Calculated properties

ZnCd₄STe₄ (R3m)
functional: Stillinger-Weber (force field)
remark: without LO-TO splitting
top zone-centre optical mode: 336 1/cm

Cs2H2Te (C2/c)
functional: sX-LDA
remark: doubtful
hole effective mass mh* harmonically averaged over directions: 2.385 m0

Ca6SnSiO2 (P4/mmm)
functional: SevenNet-l3i5 (machine-learned potential)
remark: without LO-TO splitting
top zone-centre optical mode: 306 1/cm

Al₅Mn₂Mo (I4/mmm)
functional: optB86b-vdW
DOS within ~0.2 eV of EF: 0.597 states/eV per atom
spin polarization P close to the Fermi level: 0.42 %
maximum atom-resolved spin moment: 2.208 μ_B